Computed values

AlNTi2 [P63/mmc, hexagonal], O trapped at a vacancy of Ti, O coordinated by 3 Al and 1 Ti, vacancy formation energy included, O from H2O releasing H2, removed Ti referenced to elemental Ti by RPBE on rescaled r2SCAN geometries (remark: not checked against measurements) => solution energy (without zero-point energy) 2.34 eV, solution energy (with zero-point energy from r2SCAN) 2.13 eV
NZr [Fm-3m, cubic], Sb incorporated on the Zr sublattice (SbZr) by PBEsol on r2SCAN geometries (remark: not checked against measurements) => solution energy (against bulk Sb and bulk Zr) 6.92 eV